formula; symmetry; case; functional; remark; result
Nb2Ta3C5; C2/m, no. 12; uniaxially strained by +2% along [010]; vdW-DF; -; DOS within ~0.2 eV of EF 0.338 states/eV per atom
Mg4SSe3; Cm; Cm order with 46% unlike pairs; MACE-MPA-0 (machine-learned potential); -; energy difference ΔE with respect to the Pm ordered configuration -0.137 meV atom⁻¹
AgScC2; P4/nmm, no. 129; under 2 GPa; GGA-PBE; -; "lattice parameter along the a axis 3.598 angstrom; c 7.895 angstrom; crystallographic density Dx 5.745 g/cm^3; average nearest-neighbour interatomic distance 1.804 angstrom; shortest Ag–neighbor distance in the first coordination shell 2.409 angstrom; maximum distance from Ag to its first-shell neighbors 2.544 angstrom"
GaInScN3; P-3m1, no. 164; in the ScInAlN3 lattice; GGA-PBE; without LO-TO splitting; top zone-centre optical mode 654 1/cm
Rh4CdZnO8; F-43m, no. 216; -; GGA-PBE; -; volume 12.1 Å³/atom
MgFeO2; R-3m; +1.6% biaxial strain in the (0001) plane; GGA-PBEsol; -; volume 9.6 Å³/atom
Zn3ScB; Pm-3m, no. 221; -; GGA-PBE; -; volume 15.1 Å³/atom
TaNbCo6; Fm-3m; -; DFT-LDA; doubtful: the average over energy may be far from the value at the Fermi level itself, and can even change the other way; DOS within ~0.2 eV of EF 0.972 states/eV per atom